LDA gives ZnGeO3 (space group Pnma) (remark: doubtful: it includes the strain energy of another functional's geometry) a ΔHf of -1.83 eV/atom.
RPA@r²SCAN predicts that Al2GaN2P (space group C2, monoclinic) has a ΔH_mix relative to Al2GaP3 (Immm) and Al2GaN3 (Immm) of 321.0 meV/atom.
MACE-MPA-0 (machine-learned potential) predicts that CoIr3Nb4 (space group Pm, monoclinic) has a ΔHf of -0.37 eV/atom.
r2SCAN predicts that a neutral missing zirconium atom (VZr) in AlCo2Zr2 (space group Immm, orthorhombic) (30-atom simulation cell, with respect to the elemental phases) has a formation enthalpy of 3.45 eV.
PET-OMAD-S (machine-learned potential) gives AgAl6Cu3Sc2 (space group P-6m2, hexagonal) a ΔHf of -0.32 eV/atom.
r2SCAN predicts that Li3VOF5 (space group P1) has a largest single-site spin moment (m_max) of 0.803 Bohr magnetons.
MS-B86bl gives B2FeOs2Zr (space group Cmmm, orthorhombic) (remark: doubtful: the cell and its end members may not have kept one structure) a ΔH_mix relative to ZrFe3B2 (P6/mmm) and ZrOs3B2 (P6/mmm) of -39.60 meV/atom.
HSE06 gives a (100)-oriented NbSi4Ti surface (space group C2/m, monoclinic) (13.6 Å thick) an E_vac − EF of 4.26 eV.
PBEsol+D3(BJ) gives a (100)-oriented AsB3N2 surface (space group I-4m2, tetragonal) (7.1 Å thick) (remark: doubtful: it includes the strain energy of another functional's geometry) a surface energy per unit area of 1.15 J/m^2.
PBEsol gives a neutral gold antisite on the indium site (AuIn) (site 2 of 3) in AuIn3Pd4 (space group P4/mmm, tetragonal) (32-atom simulation cell, with respect to the elemental phases) (remark: doubtful) a formation enthalpy of 0.73 eV.
AM05 predicts that a neutral missing gallium atom (VGa) (site 1 of 2) in Al2Ga2In3P7 (space group R3m, rhombohedral) (simulation box of 42 atoms) (remark: doubtful: the moment doesn't fit the electron count, so bands are partly filled on this k-mesh) has a total spin magnetic moment of the cell of 0.555 Bohr magnetons and a largest single-site spin moment (m_max) of 0.060 Bohr magnetons.
PET-MAD-S 1.6 (machine-learned potential) predicts that tin-site bismuth (BiSn) in D019 SnTi3 (1/6 substitution) has a substitution energy of 0.60 eV.
HSE06@PBE gives a neutral missing oxygen atom (VO) (site 1 of 4) in O8Si3Sn (space group C2, monoclinic) (simulation box of 24 atoms) a calculated largest eigenvalue gap in the neighborhood of the Fermi level of 4.761 eV and a calculated ε(lowest unoccupied) − ε(highest occupied) of 4.761 eV.
BLYP predicts that P substituting for O (next to 5 Li and 1 Nb) in Li3NbO4 (space group I-43m) (1 in 16) has a total spin magnetic moment of the cell of 1 Bohr magnetons and a largest single-site spin moment (m_max) of 0.595 Bohr magnetons.
HSE06 predicts that the (010) surface of RhPtGe2 (space group Pmn21) (5.5 Å film) has a calculated VBM–CBM gap of 0.00 eV.
r2SCAN predicts that a neutral Tl-on-K antisite in KTl2TaSe4 (space group I-42m) (32-atom cell) has a mean radial displacement of the defect's first coordination shell (positive outward) of -0.053 Å and a largest atomic shift in the host crystal of 0.056 Å.
r2SCAN gives FeCuSb2Te2 (space group Pmc21) (remark: not the ground state) a bulk modulus B0 of 49 GPa.
HSE06 predicts that lanthanum-site molybdenum (MoLa) (site 1 of 2) in alpha-La2O9W2 (1/4 substitution) has a calculated largest eigenvalue gap in the neighborhood of the Fermi level of 2.375 eV, a calculated ε(lowest unoccupied) − ε(highest occupied) of 2.375 eV, a total spin magnetic moment of the cell of 3 Bohr magnetons and a largest single-site spin moment (m_max) of 1.777 Bohr magnetons.
PBEsol predicts that a (110)-oriented Al5Co4V surface (space group P4/mmm, tetragonal) (5.9 Å thick) (remark: doubtful) has a surface energy per unit area of 2.36 J/m^2.
r2SCAN gives Si substituting for C in Ti2GaC (space group R3m) (1 in 7) a lattice parameter a of 3.123 Å, a cell length c of 20.12 Å, a mean dopant-site bond length (CN = 6) of 2.356 Å and a ΔV/V (per-atom volumes) of 3.824 %.
LDA gives a (110)-oriented Co3Zn surface (space group P4/mmm, tetragonal) (7.1 Å thick) an E_vac − EF of 4.94 eV.
HISS predicts that a neutral lanthanum antisite on the tin site (LaSn) in AgLa5Sn2 (space group I4/mmm, tetragonal) (simulation box of 32 atoms) has a DOS within ~0.4 eV of EF of 0.862 states/eV per atom.
r2SCAN gives Ag3Cl4Li (space group I-42m, tetragonal) a strong-absorption edge at α = 10 × 10⁴ cm⁻¹ of 4.899 eV, a reflectivity R(λ = 589 nm) of 9.797 %, a refractive index at a wavelength of 589 nm of 1.911, an optical extinction coefficient at a wavelength of 589 nm of 0.001, a refractive index at a wavelength of 193 nm of 2.230 and an optical extinction coefficient at a wavelength of 193 nm of 0.350.
r2SCAN gives a neutral missing nitrogen atom (VN) in willemite-II N4Si3 (simulation box of 28 atoms) a mean radial displacement of the defect's first coordination shell (positive outward) of -0.049 Å and a largest atomic shift in the host crystal of 0.071 Å.